DFT results

Crystal	Space group	Case	Functional	Result
YPo	R-3m	-	DFT-r2SCAN	density of states within about 0.4 eV of the Fermi level 0.673 states/eV per atom; highest zone-centre vibration of the computed cell 146.6 cm⁻¹
Mo6AgSe8	R-3	-	optB88-vdW	density of states within about 0.4 eV of the Fermi level 0.566 states/eV per atom
Ag4Cr	P-1	-	DFT-PBEsol	density of states within about 0.4 eV of the Fermi level 0.449 states/eV per atom; largest spin moment on one atom 3.670 μB
HgAg2GeSe2Te2	Ama2	-	DFT-r2SCAN	density of states within about 0.4 eV of the Fermi level 0.336 states/eV per atom; energy relative to the Fmm2 order 77.08 meV/atom
CrWSi4C6	P3m1	+1.6% biaxial strain in the (0001) plane	DFT-HSE06	density of states within about 0.4 eV of the Fermi level 0.129 states/eV per atom; spin polarisation near the Fermi level 19.09 %; largest spin moment on one atom 2.394 μB
NiPtIr4	Pm	-	HSEsol	density of states within about 0.4 eV of the Fermi level 0.711 states/eV per atom; spin polarisation near the Fermi level 0.55 %; largest spin moment on one atom 1.353 μB
CaLi2AsP	Fmm2	Fmm2 order	WC	density of states within about 0.4 eV of the Fermi level 0.177 states/eV per atom
CoTaTe2	P21/c	at 6 GPa	vdW-DF3-opt2	density of states within about 0.4 eV of the Fermi level 0.720 states/eV per atom
CuPd2Sc3	P-3m1	-	r2SCAN+rVV10	density of states within about 0.4 eV of the Fermi level 0.653 states/eV per atom
Mo16AgAu	C2/m	-	DFT-HSE06	density of states within about 0.4 eV of the Fermi level 0.662 states/eV per atom
Ni3Fe8Mn	Pmmm	on the lattice of MnFe8Pd3	DFT-r2SCAN	density of states within about 0.4 eV of the Fermi level 0.730 states/eV per atom; spin polarisation near the Fermi level -59.33 %; largest spin moment on one atom 3.836 μB
Ag4Mg6Ba	P-6m2	+2.25% shear strain between [11-20] and [0001]	DFT-PBEsol	density of states within about 0.4 eV of the Fermi level 0.541 states/eV per atom; energy relative to the unstrained cell 0.489 meV/atom; shear stress 0.346 GPa
Ni2Mg	Pnma	-	DFT-HSE06	density of states within about 0.4 eV of the Fermi level 0.483 states/eV per atom; shear modulus (Hill average) 49.29 GPa; Young's modulus (Hill average) 130.3 GPa; Poisson's ratio (Hill average) 0.322; longitudinal speed of sound in a polycrystal 5.447 km/s; transverse speed of sound in a polycrystal 2.790 km/s
PtMnLaGe2	I-4m2	-	DFT (LDA)	density of states within about 0.4 eV of the Fermi level 0.837 states/eV per atom; largest spin moment on one atom 1.013 μB
SnNb2Ca2Ge	Cmcm	+1% uniaxial strain along [010]	DFT-PBEsol	density of states within about 0.4 eV of the Fermi level 0.624 states/eV per atom; energy relative to the unstrained cell 0.582 meV/atom; uniaxial stress, positive in tension 0.791 GPa
TaTiSi4	P2/c	-	DFT-r2SCAN	density of states within about 0.4 eV of the Fermi level 0.270 states/eV per atom
HgIn4Se3	P2/c	-	DFT (LDA)	density of states within about 0.4 eV of the Fermi level 0.309 states/eV per atom
Co6BSnPb	F-43m	-	mTASK	density of states within about 0.4 eV of the Fermi level 0.561 states/eV per atom; spin polarisation near the Fermi level -57.67 %; largest spin moment on one atom 1.642 μB
ScSrS2	P4/mmm	-	DFT-PBEsol	density of states within about 0.4 eV of the Fermi level 0.442 states/eV per atom; energy relative to the R-3m order 159.5 meV/atom
WNb	I41/amd	-	DFT-HSE06	density of states within about 0.4 eV of the Fermi level 0.605 states/eV per atom
MnMg6As2	P-62m	P-62m order with 50% unlike pairs	mBEEF	density of states within about 0.4 eV of the Fermi level 0.424 states/eV per atom; spin polarisation near the Fermi level -59.51 %; largest spin moment on one atom 3.982 μB
Cu4SiGeTe6	Cm	-	MS-PBEl	density of states within about 0.4 eV of the Fermi level 0.209 states/eV per atom
Sn2InCu8	C2/m	-	HSE03	density of states within about 0.4 eV of the Fermi level 0.232 states/eV per atom
Co6MoTi	P4/mmm	P4/mmm order with 67% unlike pairs	DFT-r2SCAN	density of states within about 0.4 eV of the Fermi level 0.844 states/eV per atom; energy relative to the Fm-3m order -4.502 meV/atom
CoIr9Ru2	P4/mmm	-1% biaxial strain in the (100) plane	DFT-r2SCAN	density of states within about 0.4 eV of the Fermi level 0.887 states/eV per atom; spin polarisation near the Fermi level -2.23 %
Au3Cr	P63/mmc	spins parallel	WC	density of states within about 0.4 eV of the Fermi level 0.641 states/eV per atom; spin polarisation near the Fermi level 32.44 %; largest spin moment on one atom 3.654 μB
BiBa4O6	R-3c	+2.4% biaxial strain in the (10-10) plane	optPBE-vdW	density of states within about 0.4 eV of the Fermi level 0.235 states/eV per atom
In4PdNi7	P-6m2	-	DFT-PBEsol	density of states within about 0.4 eV of the Fermi level 0.828 states/eV per atom
Sn4ReTa3W4	Amm2	-	r2SCAN+rVV10	density of states within about 0.4 eV of the Fermi level 0.496 states/eV per atom
WTiMo2Te8	Imm2	+1.2% uniaxial strain along [010]	rev-vdW-DF2	density of states within about 0.4 eV of the Fermi level 0.483 states/eV per atom; energy relative to the unstrained cell 0.326 meV/atom; uniaxial stress, positive in tension 0.394 GPa
Sr6TaO8	Fm-3m	-1% biaxial strain in the (001) plane	DFT-HSE06	density of states within about 0.4 eV of the Fermi level 0.236 states/eV per atom
Zn2IrSc3	I4/mmm	I4/mmm order with 67% unlike pairs	MS1	density of states within about 0.4 eV of the Fermi level 0.530 states/eV per atom